RhSbAs (P21/c): theory against experiment

Density. Calculations give 8.49 g/cm³ with r²SCAN+rVV10, 8.51 g/cm³ with r²SCANh and 8.41 g/cm³ with DFT (r2SCAN). Experiment gives 8.55 g/cm³ (arsenopyrite, 298 K).

Band gap. Calculations give 0.84 eV with evGW0, 0.77 eV with G0W0@r²SCAN, by G0W0, as the ionisation rates use it, 0.75 eV with r²SCANh, 0.41 eV with DFT (r2SCAN), 0.55 eV with HSE06, with r²SCAN's spin-orbit correction, 0.74 eV with G0W0 with spin-orbit coupling, 0.42 eV with r²SCAN+rVV10 and 0.59 eV with hybrid DFT (HSE06). Measurements give 0.4 eV (ceramic, 300 to 500 K, approximate thermal gap, sintered sample, resistivity vs temperature).